Calculated properties

We ran r²SCAN on orthorhombic AgSbO$_{3}$ in Pnn2, orthorhombic (temperature: 300) and found that its c-axis phonon thermal conductivity κ$_{ph}$ at T = 300 K (Boltzmann transport equation, r²SCAN meta-GGA) is 0.74 W/m·K.

We ran r²SCAN on tetragonal GaKTe$_{2}$ in I4/mcm, tetragonal (temperature: 300) and found that its c-axis phonon thermal conductivity κ$_{ph}$ at T = 300 K (Boltzmann transport equation, r²SCAN meta-GGA) is 3.47 W/m·K.